Calculated properties

DFT (PBEsol) predicts that orthorhombic In5Al3 [#38] has a N(E) within ~0.4 eV of EF of 0.463 states/eV per atom and a maximum zone-centre phonon frequency ω_max of the modelled cell of 169.3 cm^-1.
DFT (PBEsol) predicts that monoclinic Sc6N3S2O [#12] has a N(E) within ~0.4 eV of EF of 0.294 states/eV per atom, an isotropic shear modulus μ (Hill approximation) of 108.1 GPa, a Hill-averaged Young's modulus of 264.5 GPa, a maximum zone-centre phonon frequency ω_max of the modelled cell of 506.9 cm^-1, a ΔE_mix vs. R-3m Sc2NO and R-3m Sc2NS of 73.77 meV/atom and a νH of 0.224.
DFT (r2SCAN) gives tetragonal In5AlNi2Co4 [#139] a N(E) within ~0.4 eV of EF of 0.588 states/eV per atom and a maximum zone-centre phonon frequency ω_max of the modelled cell of 287.9 cm^-1.
DFT (r2SCAN) gives orthorhombic PtLa2Ge3 [#25] a N(E) within ~0.4 eV of EF of 0.424 states/eV per atom.